r2SCAN+rVV10 run on As₂Cu₃Rb₃ [R3̄m] finished: heat of formation = -0.4 eV/atom
r2SCAN+rVV10 run on Te₂TlZr [P3m1] finished: heat of formation = -0.7 eV/atom
DFT (r2SCAN) run on Hf2Pb2B [P-3m1] finished: heat of formation = -0.3 eV/atom
r2SCAN+rVV10 run on BrClTi [P3̄m1] finished: heat of formation = -1.6 eV/atom
DFT (r2SCAN) run on MgPdPt [Cmmm] finished: heat of formation = -0.6 eV/atom
DFT (r2SCAN) run on AlMg₂Rh₂ [Immm] finished: heat of formation = -0.6 eV/atom
r2SCAN+rVV10 run on La2TeI2 [R-3m] finished: heat of formation = -1.7 eV/atom
r2SCAN+rVV10 run on BiCuSr [P6₃/mmc] finished: heat of formation = -0.6 eV/atom
vdW-DF3-opt2 run on Ga₂MgTe₄ [R3̄m] finished: heat of formation = -0.4 eV/atom
r2SCAN+rVV10 run on F₈ThTi [Amm2] finished: heat of formation = -4.0 eV/atom
DFT (r2SCAN) run on La₃O₅PTh [P3m1] finished: heat of formation = -3.4 eV/atom
DFT (r2SCAN) run on MgO₂Zn [R3̄m] finished: heat of formation = -2.3 eV/atom